DFT results

Cs2K2OsO4 in C2/m, (010)-oriented surface, 12.8-Å-thick slab by r2SCAN → γ_surf 0.5 J/m2
RuCo2Ni2Al5 in Amm2 by r2SCAN → E_form -0.6 eV/atom
ordered Mg0.5Hg0.5Se in Cm by r2SCAN → average distance d_avg from Hg to the 4 nearest atoms 2.680 Å
Sr3CuPtO6 in C2/c, substitutional Nb impurity at the Pt site, 1/4 substitution by r2SCAN (remark: not the ground state) → calculated maximum bandgap in the neighbourhood of the Fermi energy 1.237 eV, calculated gap between the highest occupied and lowest unoccupied levels 0.000 eV
Ti3Ga2N in P4_132 by optB88-vdW → density of states within about 0.4 eV of the Fermi energy 0.721 states/eV per atom
Nb4Co3 in P6/mmm by PBEsol → density of states within about 0.4 eV of the Fermi energy 1.086 states/eV per atom
In3Ga3P2Sb2As2 in C2 by r2SCAN → effective mass of electrons 0.03 mₑ
Y3GaSi3 in Imm2 by r2SCAN → unit cell dimension a 3.888 Å, b 4.242 Å, lattice parameter c 17.81 Å
SrAuZn3 in I4mm by HISS → calculated bandgap 0.0 eV
InGa2As2Sb in Imm2, (100)-oriented surface, 4.2-Å-thick slab by HLE17 → EA 4.6 eV
Ba2Pt5Cu5 in Pmmm, neutral Cu vacancy (next to 4 Cu and 4 Pt), 24-atom supercell, referenced to the pure elements by vdW-DF3-opt2 (remark: doubtful: it includes the strain energy of another functional's geometry) → defect formation enthalpy ΔHf 1.5 eV
1T-HfS2 in P-3m1, Ba substituting for Hf, 1 in 9 by rVV10 (remark: doubtful) → total magnetic moment per cell 0.213 Bohr magnetons, maximum site-projected spin moment 0.038 Bohr magnetons
Sc2HfPd3Ge3 in Amm2, (010)-oriented surface, 11.6-Å-thick slab by HSE06 (remark: doubtful: it includes the strain energy of another functional's geometry) → γ_surf 1.8 J/m2
KAg3ZrSeS3 in R3m by r2SCAN → bulk modulus B0 28 GPa
Ir4Ni5 in I4/mmm, (110)-oriented surface, 16.5-Å-thick slab by PBEsol → γ_surf 2.9 J/m2
CrAl4, film, in (101) orientation,, ~12 Å thick ({215} of the parent tetragonal lattice), outermost Al replaced by In by PBEsol+DMFT → maximum PM-phase persistent d-shell moment 2.677 Bohr magnetons, maximum instantaneous local moment of a d shell 3.168 Bohr magnetons